Simulation summary

SnZnMn [P4/nmm, #129], on the lattice of MnZnGe / PBEsol / calculated band gap: 0.0 eV
L12 Ir3Ti / PBEsol / Poisson's ratio (Hill average): 0.264 / longitudinal speed of sound in a polycrystal: 5.588 km/s / transverse speed of sound in a polycrystal: 3.166 km/s / elastic Debye temperature: 433.9 K
GdAgO2 [R-3m] / DD-RSH-CAM / calculated band gap: 4.6 eV
VCa2O4 [I4/mmm, #139], on the lattice of Sr2VO4 / PBEsol+DMFT / largest lasting moment of a d shell in the paramagnet: 0.704 μB / largest instantaneous moment of a d shell: 1.583 μB / mass enhancement of the quasiparticles: 2.167
ordered CdSe0.75Te0.25 [R3m, #160] / optB88-vdW / energy of formation: -0.5 eV/atom
ZnHf2 [I4/mmm, #139] / PBEsol / energy of formation: -0.2 eV/atom
CuAuZr4 [Cmmm, #65] / PBEsol / energy of formation: -0.3 eV/atom
Zr5Cr [Cmmm] / r²SCAN / density of states within about 0.2 eV of the Fermi level: 1.186 states/eV per atom / spin polarisation near the Fermi level: -12.96 % / largest spin moment on one atom: 3.365 μB
Bi3GaSeTe5 [Pm, #6] / rev-vdW-DF2 / volume: 33 Å³/atom
ordered Mg0.8Hg0.2Se0.2Te0.8 [I-4, #82] / HSE06 / energy of formation: -1.0 eV/atom
RbSrCaO6I [R3] / PBEsol+D3(BJ) (remark: doubtful: it includes the strain energy of another functional's geometry) / energy of formation: -2.0 eV/atom
Sn4NiCu [R-3m, #166] / r2SCAN+rVV10 / calculated band gap: 0.0 eV